DFT results

Ge5Te4Se (R3m) by r2SCAN+rVV10 → magnetic moment 0.00 μ_B/atom